According to r2SCAN, the Ba_Li defect in ferroelectric LN (space group #161) has a distance from the Ba atom to its nearest neighbour, O (charge +1) of 2.38 Å and a displacement of the Ba atom from the lattice site (charge +1) of 0.58 Å.
At the HSE06 level, the Ba_Ti defect in tetragonal PTO shows a distance from the Ba atom to its nearest neighbour, O (charge 0) of 2.47 Å, a displacement of the Ba atom from the lattice site (charge 0) of 0.75 Å, a distance from the Ba atom to its nearest neighbour, O (charge -2) of 2.34 Å and a displacement of the Ba atom from the lattice site (charge -2) of 0.32 Å.